Computed values

Calculations on SnTa3S6 [#193] with r²SCAN yield a shear modulus G of 46.8 GPa, a Young's modulus of 115 GPa, a Poisson's ratio of 0.23, a crystallographic density Dx of 6.69 g/cc, a bulk modulus of 66.5 GPa and a universal anisotropy of 0.94. Calculations on TaVC2 [#166] with r²SCAN yield a shear modulus G of 223 GPa, a Young's modulus of 533 GPa, a Poisson's ratio of 0.19, a crystallographic density Dx of 10.5 g/cc, a bulk modulus of 291 GPa and a universal anisotropy of 0.03. Calculations on La3BC3 [#63] with r²SCAN yield a shear modulus G of 36.8 GPa, a Young's modulus of 97.7 GPa, a Poisson's ratio of 0.33, a crystallographic density Dx of 5.96 g/cc, a bulk modulus of 94.2 GPa and a universal anisotropy of 0.55. With r²SCAN, we obtain for PdAuV2S4 [#164] a shear modulus G of 51.5 GPa, a Young's modulus of 129 GPa, a Poisson's ratio of 0.25, a crystallographic density Dx of 6.71 g/cc, a bulk modulus of 70.1 GPa and a universal anisotropy of 2.2. With r²SCAN, we obtain for SrCaFe2As2F2 [P4mm] a shear modulus G of 40.5 GPa, a Young's modulus of 102 GPa, a Poisson's ratio of 0.25, a crystallographic density Dx of 5.10 g/cc, a bulk modulus of 68.4 GPa and a universal anisotropy of 0.21. Calculations on Cu6MgO8 [#225] with r²SCAN yield a shear modulus G of 39.5 GPa, a Young's modulus of 109 GPa, a Poisson's ratio of 0.38, a crystallographic density Dx of 4.86 g/cc, a bulk modulus of 149 GPa and a universal anisotropy of 0.02. Calculations on BaMnFeAs2 [I-4m2] with r²SCAN yield a shear modulus G of 31.5 GPa, a Young's modulus of 79.2 GPa, a Poisson's ratio of 0.25, a crystallographic density Dx of 5.91 g/cc, a bulk modulus of 53.8 GPa and a universal anisotropy of 0.14. Calculations on C15H14CoN2O4 [P-1] with r2SCAN+rVV10 yield a shear modulus G of 10.0 GPa, a Young's modulus of 25.9 GPa, a Poisson's ratio of 0.30, a crystallographic density Dx of 1.69 g/cc, a bulk modulus of 15.0 GPa and a universal anisotropy of 9.0.